AgZnInTe₃ [#21] (temperature: 900, bands: hse06, carriers: electrons, doping: 19) was studied in perturbation theory (r2SCAN), where its ε_inf specified in the AMSET settings equals 9.4.

NaCuSe₂ [#58] was studied in perturbation theory (r2SCAN), where its ε_inf specified in the AMSET settings equals 11.5.

Within perturbation theory (r2SCAN), sulvanite-type Cu3TaSe4 [P-43m] is found to have an ε_inf specified in the AMSET settings of 6.8.

Within perturbation theory (r2SCAN), GaS₂ [#2] is found to have an ε_inf specified in the AMSET settings of 5.4.

IrSbTe [#198] was studied in perturbation theory (r2SCAN), where its ε_inf specified in the AMSET settings equals 17.8.

Within perturbation theory (r2SCAN), HgCd₂Te₃ [#36] is found to have an ε_inf specified in the AMSET settings of 8.7.

PbTeO₃ [#76] was studied in perturbation theory (r2SCAN), where its ε_inf specified in the AMSET settings equals 5.1.

Within perturbation theory (r2SCAN), wurtzite-stannite Cu₂CdGeS₄ [#31] is found to have an ε_inf specified in the AMSET settings of 7.8.